Simulation summary

A neutral F vacancy (site 3 of 3) in PdF5 (space group C2/c) (36-atom cell) was studied in HSE06+D3(BJ), where its density of electronic states g(E) within roughly 0.4 eV on either side of the Fermi level equals 0.395 states/eV per atom. Within PET-MAD-S 1.6 (machine-learned potential), a (001)-oriented surface of B1 Cs1 H4 (space group F-43m, #216) (14.4 Å slab) is found to have a surface energy of 0.13 J/m2. Within mBEEF, Ca2 Ni3 Pt1 (space group R-3m, #166) is found to have a density of electronic states g(E) within roughly 0.4 eV on either side of the Fermi level of 0.731 states/eV per atom. Within PBEsol+SOC, U2IrC2 (space group I4/mmm) (remark: doubtful) is found to have a density of electronic states g(E) within roughly 0.4 eV on either side of the Fermi level of 1.718 states/eV per atom, a maximum site-projected spin moment of 0.499 Bohr magnetons and a largest single-atom μ_orb (magnitude) of 0.458 Bohr magnetons. A neutral Se monovacancy (VSe) (site 3 of 3) in Cl6 I1 Se6 W1 (space group P-1, #2) (supercell size: 28 atoms) was studied in rVV10, where its density of electronic states g(E) within roughly 0.4 eV on either side of the Fermi level equals 0.586 states/eV per atom. Substitutional Ni on the Co site (NiCo) (site 2 of 2) in Co4 Fe3 (space group R-3m, #166) (1 out of 16) was studied in r2SCAN+rVV10, where its density of electronic states g(E) within roughly 0.4 eV on either side of the Fermi level equals 0.500 states/eV per atom, its spin polarization near EF equals -51.59 %, its total magnetization of the cell equals 63.25 Bohr magnetons and its maximum site-projected spin moment equals 3.063 Bohr magnetons. The (10-10) surface of CaMg2S3 (space group P-3m1) (9.8 Å film) was studied in revTPSS, where its EA equals 3.23 eV. Mo substituting for Bi (site 2 of 3) in Sc3Bi2Se (space group C2/m) (1 in 12) was studied in r2SCAN+SOC, where its density of electronic states g(E) within roughly 0.4 eV on either side of the Fermi level equals 0.347 states/eV per atom. Fe4 Pt5 (space group I4/mmm, #139) was studied in MEAM (force field), where its average volume per atom equals 13.7 Å^3/atom. Within DFT-PBEsol, substitutional Bi on the Sn site (BiSn) in hexagonal Ti3Sn (1 out of 6) is found to have a substitutional energy of 0.78 eV. Within DFT-PBEsol, substitutional Hg on the Zn site (HgZn) in Ca5 O6 Zn1 (space group C2/m, #12) (1 out of 4) is found to have a substitutional energy of 1.66 eV. A neutral Te-on-Se antisite defect (TeSe) (site 2 of 2) in Cd5 S2 Se2 Te1 (space group P1, #1) (supercell size: 30 atoms, reference: pure elements) was studied in DFT-PBEsol, where its E_f equals 0.49 eV. Within DFT-PBEsol, substitutional La on the Ba site (LaBa) in Au1 Ba6 Pt2 (space group P-31m, #162) (1 out of 18) is found to have a density of electronic states g(E) within roughly 0.4 eV on either side of the Fermi level of 0.683 states/eV per atom. Within MACE-MPA-0 (machine-learned potential), D022 MoNi3 is found to have a Voigt–Reuss–Hill shear modulus of 104.5 GPa, a polycrystalline Young's modulus (Hill) of 275.8 GPa, a c11 of 340.3 GPa, a c12 of 212.1 GPa, a c13 of 200.5 GPa and a c33 of 382.9 GPa. Cs2 Hg1 K2 Sb2 (space group R-3m, #166) was studied in DD-r2SCANH, where its calculated largest energy gap near the Fermi level equals 1.892 eV and its calculated gap between the highest occupied and lowest unoccupied levels equals 1.892 eV. Within DFT-PBEsol, a (001)-oriented film of Au2 Ni1 (about 13 Å thick, with copper in place of the outermost gold) is found to have a density of electronic states g(E) within roughly 0.2 eV on either side of the Fermi level of 0.899 states/eV per atom, a spin polarization near EF of -37.90 % and a maximum site-projected spin moment of 0.303 Bohr magnetons. Ge1 Si2 (space group Amm2, #38) was studied in DFT-r2SCAN, where its a equals 12.85 Å, its b-axis lattice constant equals 3.884 Å and its unit-cell edge length c equals 10.85 Å. C7 Hf2 Ta2 V3 (space group R-3m, #166) was studied in optB86b-vdW (remark: doubtful: it includes the strain energy of another functional's geometry), where its formation energy equals -0.68 eV per atom. Experiment gives bulk Sc2S3 (Fddd) a band gap of 2.8 eV. A sheet of Sc2S3 (space group P-3m1) (1 layer) was studied in HSE06+D3, where its calculated VBM–CBM gap equals 3.03 eV. Cu2 La3 Ni7 (space group C2/m, #12) was studied in DFT-PBEsol (remark: doubtful: it relaxed to a cell whose proportions differ from the given one's by over 8%), where its lowest optical phonon frequency at Γ (imaginary shown as negative) equals 55.13 cm⁻¹. Within r2SCAN+D3(BJ), substitutional Bi on the Sn site (Bi_Sn) in Nb1 S10 Sn2 V2 (space group P-3m1, #164) (1 out of 6) is found to have an a of 3.487 Å, a unit-cell edge length c of 28.99 Å, an avg. dopant–NN distance (6 neighbors) of 2.646 Å and a change in cell volume per atom of 1.135 %. Substitutional Os on the Fe site (OsFe) in Fe2 Ge3 Mn3 (space group P63/mcm, #193) (1 out of 8) was studied in DFT-PBEsol, where its substitutional energy equals 1.06 eV. A neutral Ag-on-Pd antisite defect (AgPd) in Ag1 O3 Pd1 (space group Cmmm, #65) (supercell size: 30 atoms, reference: pure elements) was studied in SevenNet-l3i5 (machine-learned potential), where its E_f equals 1.59 eV. A neutral Mo monovacancy (v_Mo) (next to 2 S and 4 Se) in Mo3 S6 Se2 V1 (space group Cm, #8) (supercell size: 24 atoms) was studied in r2SCAN+D3(BJ) (remark: doubtful: the cell, or its vacuum, may be too small for this result), where its mean outward NN displacement Δr around the defect equals 0.015 Å and its largest displacement of a host atom equals 0.486 Å. As measured, undoped ZnSe0.5Te0.5 (alloy, F-43m) has a band gap of 2.3 eV. Within DFT-HSE06, S substituting for Te (site 3 of 4) in Zn2SeTe (space group P3m1) (1 in 12) is found to have a calculated largest energy gap near the Fermi level of 1.476 eV and a calculated gap between the highest occupied and lowest unoccupied levels of 1.476 eV. Substitutional Zr on the Hf site (ZrHf) in C1 Hf1 N3 Ti3 (space group Pm-3m, #221) (1 out of 4) was studied in DFT-r2SCAN, where its a equals 4.348 Å, its avg. dopant–NN distance (6 neighbors) equals 2.192 Å and its change in cell volume per atom equals 0.328 %. Within DFT-PBEsol, a neutral Pb-on-Ca antisite defect (PbCa) in a sheet of Br6 Ca2 Pb1 (supercell size: 27 atoms) is found to have an EA of 3.52 eV. A (010)-oriented surface of Cd1 Ga1 N1 O1 (space group Pca21, #29) (13.8 Å slab) was studied in DFT-r2SCAN, where its ionisation energy equals 5.02 eV. Within DFT-PBEsol, the (110) surface of MgSc2Zn (space group P4mm) (8.9 Å film) is found to have a surface energy of 1.14 J/m2. Within DFT-HSE06, a (100)-oriented surface of Hf2 Mg3 N6 Ti1 (space group C2/m, #12) (13.2 Å slab) is found to have a calculated Eg (direct) of 2.034 eV. Within DFT-PBEsol, a (010)-oriented surface of Ag1 I1 Te1 (space group C2/m, #12) (6.3 Å slab) is found to have a surface energy of 0.37 J/m2. Within MACE-MPA-0 (machine-learned potential), La2 P1 Sr1 (space group R3m, #160) is found to have a formation energy of -0.73 eV per atom.